When F substituting for C in Hf4GaGeC2 in P-6m2 (1 in 8) is calculated with r²SCAN+SOC (remark: doubtful: it includes the strain energy of another functional's geometry), the energy of substitution is 0.03 eV.

We ran DFT-HSE06 on Ge substituting for C in Ti3AlC2 in P63/mmc (1 in 16) and found that its energy of substitution is 4.36 eV.

We ran PET-OMat-S (machine-learned potential) on Se on the Ta site in 1T-tantalum disulfide in P3̄m1 (substitution level 1/9) (remark: doubtful: it includes the strain energy of another functional's geometry) and found that its energy of substitution is 4.21 eV.

We ran DFT-HSE06 on S on the O site (site 3 of 4) in hexagonal YGaO₃ in P6₃cm (substitution level 1/18) (remark: doubtful) and found that its energy of substitution is 3.46 eV.